Computed values

formula	symmetry	system	theory	remark	substitution energy [eV]
Ti3CN2	P2_1/m, No. 11	Cl_C defect, substitution level 1/4	DFT-HSE06	-	2.6
CaPdIn	P31m, No. 157	Pt_Pd defect (next to 3 Ca and 6 In), substitution level 1/9	PET-MAD-S 1.6 (machine-learned potential)	-	-0.5
Pd6Sn2Te	P-62m	Pb substituting for Pd (13-fold site), 1 in 18	DFT-PBEsol	doubtful	1.8
Y2Rh3GaGe4	P-4m2	Pb substituting for Ga, 1 in 4	DFT-HSE06	-	1.5
Y6ZnTe2	P-62m, No. 189	Se_Te defect, substitution level 1/6	DFT-HSE06	-	0.0
Zr3TiS8	-	As_S defect (next to 1 Ti and 2 Zr) in a sheet, substitution level 1/24	DFT-HSE06	doubtful: it includes the strain energy of another functional's geometry	2.9
PtCu3	I4/mmm, No. 139	Li_Cu defect (site 2 of 2), substitution level 1/24	DFT-HSE06	-	-0.5
TiO2(B)	C2/m, No. 12	vanadium on the titanium site (5-fold site), substitution level 1/12	DFT-r2SCAN	-	2.1
NbW4Mo	C2/m, No. 12	Ta_W defect (next to 2 Mo, 1 Nb and 5 W), substitution level 1/24	DFT-r2SCAN	-	-0.3
MoPt2Cu	P4/mmm, No. 123	Re_Mo defect, substitution level 1/8	r²SCAN+SOC	-	0.5
RhCu2	P-3m1, No. 164	Ag_Rh defect, substitution level 1/9	rev-vdW-DF2	doubtful: it includes the strain energy of another functional's geometry	0.4
PtAu2Zn	P4/mmm, No. 123	In_Au defect, substitution level 1/16	DFT-HSE06	-	-0.4